[hybrid DFT (HSE06)] tetragonal double perovskite Sr2CaWO6: magnetic moment per atom = 0.00 μB/atom
[r²SCAN+rVV10] RbPbIBr2 [P4/mbm]: calculated band gap = 1.88 eV
[r²SCAN+rVV10] RaNiS2 [Cmcm]: volume = 24.9 Å³ per atom
[r²SCAN+rVV10] Li3GeSb3Te7 [R3, no. 146]: E_f = -0.44 eV atom⁻¹